DFT results

orthorhombic ordered Sn0.25Ge0.75Se [No. 65]
functional: r2SCAN
remark: doubtful: it includes the strain energy of another functional's geometry
energy of formation: -0.20 eV/atom

monoclinic ordered Cd0.875Hg0.125Te [No. 8]
functional: SevenNet-0 (machine-learned potential)
energy of formation: -0.45 eV/atom

TaAsCl [P-6m2]
functional: PET-OMat-S (machine-learned potential)
remark: doubtful: it includes the strain energy of another functional's geometry
energy of formation: -0.49 eV/atom

ZrPdGeSi [Pm]
functional: PBEsol
energy of formation: -0.54 eV/atom

monoclinic CoNi3B4 [No. 6]
functional: PET-OMat-S (machine-learned potential)
energy of formation: -0.27 eV/atom

tetragonal TaZrSr2O6 [No. 123]
functional: PBEsol
energy of formation: -3.17 eV/atom

tetragonal Al3Cu [No. 123]
functional: r2SCAN
energy of formation: -0.10 eV/atom

tetragonal Al2Zn2K [No. 139]
functional: PBE+D3(BJ)
energy of formation: 0.15 eV/atom

trigonal Ca2PCl [No. 156]
functional: LDA
remark: doubtful: it includes the strain energy of another functional's geometry
energy of formation: -1.76 eV/atom

trigonal PbVCSn [No. 156]
functional: PW91
energy of formation: 0.75 eV/atom

orthorhombic Pd5Pt5Ba2 [No. 65]
functional: PBEsol
energy of formation: -0.42 eV/atom

tetragonal NiRu [No. 129]
functional: PBE
energy of formation: 0.10 eV/atom

rhombohedral BiNbLi2O6 [No. 146]
functional: PBEsol
energy of formation: -1.92 eV/atom

TiMoRu2 [P4/mmm]
functional: r2SCAN
remark: doubtful: it includes the strain energy of another functional's geometry
energy of formation: -0.31 eV/atom

WPt3Te8 [Imm2]
functional: optB88-vdW
energy of formation: 0.04 eV/atom

rhombohedral Co2RhRu [No. 166]
functional: RPBE
remark: doubtful: it includes the strain energy of another functional's geometry
energy of formation: 0.19 eV/atom

monoclinic Zn2Mg [No. 15]
functional: r2SCAN
energy of formation: -0.03 eV/atom
lab value: Zn2Mg (ε): formation enthalpy -0.113 eV/atom

rhombohedral Al4C2Ge [No. 160]
functional: r2SCAN+rVV10
remark: doubtful: it includes the strain energy of another functional's geometry
energy of formation: 0.10 eV/atom

orthorhombic NbPb2BiO6 [No. 25]
functional: MACE-MPA-0 (machine-learned potential)
energy of formation: -1.77 eV/atom

SrZrO3 [Pnma]
functional: PBEsol
energy of formation: -3.42 eV/atom
lab value: formation enthalpy -422.6 kcal/mol (298 K)

trigonal MoWSi [No. 156]
functional: revPBE
remark: doubtful: it includes the strain energy of another functional's geometry
energy of formation: 0.22 eV/atom

trigonal MoSTe [No. 164]
functional: LDA
remark: doubtful: it includes the strain energy of another functional's geometry
energy of formation: -0.62 eV/atom

monoclinic SnHfSr2O6 [No. 12]
functional: PBEsol
remark: doubtful: it includes the strain energy of another functional's geometry
energy of formation: -2.88 eV/atom

monoclinic NiCo2Cs3F9 [No. 8]
functional: PBE+U
energy of formation: -2.64 eV/atom

rhombohedral CaPbF4 [No. 166]
functional: PBE
energy of formation: -3.14 eV/atom

orthorhombic Ga4NPAs2 [No. 25]
functional: MACE-MPA-0 (machine-learned potential)
remark: doubtful: it includes the strain energy of another functional's geometry
energy of formation: 0.19 eV/atom

tetragonal AlCuNiAg [No. 99]
functional: PBEsol
energy of formation: -0.20 eV/atom

tetragonal SnNbPb2O6 [No. 99]
functional: rSCAN
energy of formation: -1.89 eV/atom

ZrMnNi [Amm2]
functional: PBE
energy of formation: -0.29 eV/atom

orthorhombic PtCo2Fe [No. 25]
functional: PBEsol
energy of formation: -0.03 eV/atom

Y3ScO6 [R-3]
functional: MACE-MPA-0 (machine-learned potential)
energy of formation: -3.71 eV/atom

trigonal AlGaInAs3 [No. 156]
functional: LDA
remark: doubtful: it includes the strain energy of another functional's geometry
energy of formation: -0.30 eV/atom